First-principles data

At the LAK on r²SCAN geometries level, a Zn atom (neighbours O at 1.93, 1.93 and 2.00 Å; H at 1.75 Å; nearest metal Ga at 2.85 Å; 1.75 Å from the defect) at an O vacancy holding one H (charge 0; as H on metal; the missing O was bonded to 3 In; nearest metals In at 1.8 Å, In at 2.0 Å, In at 2.2 Å, Zn at 3.1 Å and Zn at 3.3 Å) in InGaZnO4 in a low-density amorphous state at 4.75 g/cm³ (remark: a learned potential made the glass; it may ionize in a larger cell; this form is never the stable one in HSE06) shows a s-channel spin population in the atom's projector augmented-wave sphere of 0.013 electrons, a p-projected spin density integrated over the atomic PAW sphere of 0.020 electrons and a d-orbital spin population in the atom's PAW sphere of 0.008 electrons.